First-principles data

Task: estimate the r2SCAN with spin–orbit coupling result for CFeNiSc₂ [P4/mmm, No. 123].
Answer: iron orbital moment m_orb for S ∥ c 0.036 μ_B and orbital magnetic moment of iron with spins along the a axis 0.021 μ_B

Task: estimate the r2SCAN with spin–orbit coupling result for Sc4Co2RhGa [R-3m].
Answer: rhodium orbital moment m_orb for S ∥ c 0.020 μ_B and orbital magnetic moment of rhodium with spins along the a axis 0.022 μ_B

Task: estimate the r2SCAN with spin–orbit coupling result for Co₄IrNi₄ [I4/mmm, No. 139].
Answer: nickel orbital moment m_orb for S ∥ c 0.050 μ_B, iridium orbital moment m_orb for S ∥ c 0.120 μ_B, orbital magnetic moment of nickel with spins along the a axis 0.038 μ_B and orbital magnetic moment of iridium with spins along the a axis 0.129 μ_B

Task: estimate the r2SCAN with spin–orbit coupling result for AlFe₂Ga [I4/mmm, No. 139].
Answer: iron orbital moment m_orb for S ∥ c 0.056 μ_B and orbital magnetic moment of iron with spins along the a axis 0.059 μ_B

Task: estimate the r2SCAN with spin–orbit coupling result for MnSiY [Pnma, No. 62].
Answer: yttrium orbital moment m_orb for S ∥ c -0.003 μ_B, manganese orbital moment m_orb for S ∥ c 0.007 μ_B, orbital magnetic moment of yttrium with spins along the a axis 0.001 μ_B and orbital magnetic moment of manganese with spins along the a axis 0.014 μ_B

Q: What does r2SCAN with spin–orbit coupling give for CoIr₃Ni₂ [C2/m, No. 12]?
A: The cobalt orbital moment m_orb for the [−0.30 0 1] spin direction is 0.103 μ_B, the nickel orbital moment m_orb for the [−0.30 0 1] spin direction is 0.062 μ_B, the cobalt orbital moment m_orb for the [0.60 0 1] spin direction is 0.078 μ_B and the nickel orbital moment m_orb for the [0.60 0 1] spin direction is 0.031 μ_B.

Q: What does r2SCAN with spin–orbit coupling give for CrPd6Ag [P4/mmm]?
A: The chromium orbital moment m_orb for S ∥ c is 0.016 μ_B and the orbital magnetic moment of chromium with spins along the a axis is 0.024 μ_B.

Q: What does r2SCAN with spin–orbit coupling give for Co₂Ir [C2/m, No. 12]?
A: The iridium orbital moment m_orb for the [1 0 0.89] spin direction is 0.065 μ_B and the m_orb(Ir) for M ∥ b is 0.081 μ_B.

Task: estimate the r2SCAN with spin–orbit coupling result for CoCuInTi [F4̄3m, No. 216].
Answer: m_orb(Ti) for M ∥ [1 1̄ 1] -0.014 μ_B

Q: What does r2SCAN with spin–orbit coupling give for Br₆TcTl [C2/m, No. 12]?
A: The m_orb(Tc) for M ∥ b is 0.027 μ_B and the m_orb(Tc) for M ∥ [101] is 0.034 μ_B.

Q: What does r2SCAN with spin–orbit coupling give for Cu2MnSnTe2Se2 [C2]?
A: The manganese orbital moment m_orb for the [0.68 0 1] spin direction is 0.021 μ_B and the m_orb(Mn) for M ∥ b is 0.017 μ_B.

Q: What does r2SCAN with spin–orbit coupling give for Ti2MnNi2Al5 [P4/mbm]?
A: The manganese orbital moment m_orb for S ∥ c is 0.021 μ_B and the orbital magnetic moment of manganese with spins along the a axis is 0.016 μ_B.

Q: What does r2SCAN with spin–orbit coupling give for Y2Mn2Cu15 [R-3m]?
A: The manganese orbital moment m_orb for S ∥ c is 0.009 μ_B and the orbital magnetic moment of manganese with spins along the a axis is 0.010 μ_B.

Task: estimate the r2SCAN with spin–orbit coupling result for NbFeRuPt [Pmmm].
Answer: m_orb(Ru) for M ∥ b 0.014 μ_B

Q: What does r2SCAN with spin–orbit coupling give for FeRhSiTi [F4̄3m, No. 216]?
A: The iron orbital moment m_orb for S ∥ c is 0.018 μ_B and the orbital magnetic moment of iron with spins along the a axis is 0.019 μ_B.

Q: What does r2SCAN with spin–orbit coupling give for Br₂ClCsMn [P4/mmm, No. 123]?
A: The manganese orbital moment m_orb for S ∥ c is 0.015 μ_B and the orbital magnetic moment of manganese with spins along the a axis is 0.008 μ_B.